First-principles data

We ran r2SCAN meta-GGA on CaOsSi3 in I4mm and found that its density is 6.01 g/cm³, its cohesive energy is 5.25 eV/atom and its states at Fermi level is 0.341 per eV per atom.

When monoclinic LiBiO₂ in No. 15 is calculated with the study of doping limits (r2SCAN+rVV10, against HSE06's band edges), the p-type doping limit above the valence-band top is 1.11 eV and the n-type doping limit below the conduction-band bottom is -0.15 eV.